Computed values

We ran DFT (PBE) on the Cd2ZnTe3 (11-20) surface (P3m1) (t_film = 9.1 Å) and found that its average nearest-neighbor distance is 2.732 Å, its z_max − z_min of the slab's atomic positions is 7.580 Å and its shortest interatomic contact is 2.627 Å.
When Zr2HfTiGe4Si4 (C2) is calculated with PET-OMat-S (machine-learned potential), the speed of sound (shear waves, polycrystal) is 3.511 km s⁻¹ and the θ_D^el is 450.6 K.
We ran DFT (PBEsol) on a neutral interstitial Cu atom in ScInO3 (R32) (40-atom cell, chemical potentials of the pure elements) and found that its ΔE_f is 3.88 eV.
We ran DFT (PBEsol) on Y at the La position in LaCu2 (P6/mmm) (1 in every 12 substituted) and found that its length of lattice vector a is 4.263 Å, its cell length c is 3.725 Å, its mean dopant–neighbour distance over the 12 closest atoms is 3.037 Å and its lattice volume change on a per-atom basis is -0.668 %.
When a nanosheet of aluminium antimonide (R-3m) (layer count 3) is calculated with PBE+D3(BJ), the cleaving energy is 0.72 J m-2.
We ran r2SCAN meta-GGA on the CoCu (11-20) surface (P-6m2) (t_film = 7.4 Å) and found that its magnetic moment is 0.90 Bohr magnetons per atom.
We ran LDA (VWN) on Bi at the Te position (next to 3 Mo) in TaMoSe2Te2 (P3m1) (25% Bi-doped, under +1.2% (0001) epitaxial strain) (remark: doubtful) and found that its electronic density of states near the Fermi level (within about 0.4 eV) is 0.607 states/eV per atom.
We ran vdW-DF-C09 on Li6CuAl (P-6m2) and found that its stiffness matrix element C33 is 70.96 GPa, its stiffness matrix element C44 is 7.63 GPa and its VRH Poisson's ratio is 0.338.
We ran revPBE on the L10 NiFe (101) surface (P4/mmm) (t_film = 10.3 Å) (remark: doubtful: it includes the strain energy of another functional's geometry) and found that its specific surface energy is 1.99 J m-2.
When a neutral Au monovacancy (next to 6 Ag and 6 Au) in Ag3Au5 (I4/mmm) (32-atom host supercell, Au-rich regime) is calculated with SevenNet-0 (machine-learned potential), the ΔE_f is 0.63 eV.
We ran DFT (PBEsol) on Hf3ZrAl4N8 (P-3m1) (remark: doubtful: it includes the strain energy of another functional's geometry) and found that its formation energy per atom is -1.51 eV/atom.
We ran r2SCAN meta-GGA on the bcc elemental iron (110) surface (Im-3m) (t_film = 17.7 Å) and found that its specific surface energy is 2.51 J m-2. As measured, Fe (δ, Im-3m) has a mean surface energy of 1.91 J/m² (at melting point, in argon, zero creep).
We ran DFT (PBEsol) on Hg3ZnSe2TeS (Pm) and found that its highest Gamma-point phonon wavenumber of the calculated cell is 248.7 cm^-1 and its formation energy referenced to the Pm phases of Hg3ZnSe2Te2 and Hg3ZnSe2S2 is 17.58 meV atom⁻¹.
When YAl2N3 (P-3m1) is calculated with BLYP, the computed energy band gap is 0.83 eV.
We ran DFT-LDA on a (010) slab of titanium digermanide (around 11 angstroms thick, outermost germanium swapped out for aluminum) and found that its electronic density of states near the Fermi level (within about 0.2 eV) is 0.696 states/eV per atom.
When GaVGe2 (P3m1) is calculated with DFT (PBEsol), the computed energy band gap is 0.00 eV.